Within PET-OMat-S (machine-learned potential), Ti2Ru3Ni (space group R-3m) is found to have a formation enthalpy of -0.22 eV atom⁻¹. Al2GaP3 (space group Cmc2_1, no. 36) was studied in DFT-PBEsol, where its V/N equals 20.3 Å³ per atom. Within DFT-HSE06, BaRh2GaAs (space group I4mm) is found to have a DOS within ~0.2 eV of EF of 0.202 states/eV per atom, a polycrystalline shear modulus in the Voigt-Reuss-Hill approximation of 44.48 GPa, a Young's modulus (Voigt–Reuss–Hill average) of 109.4 GPa, a C11 of 161.3 GPa, a C12 of 55.95 GPa and a C13 of 44.87 GPa. Within DFT-PBEsol, ZnRu2Ce2 (space group Immm, no. 71) (remark: without LO-TO splitting) is found to have a highest optical phonon frequency at Γ of 235 cm⁻¹.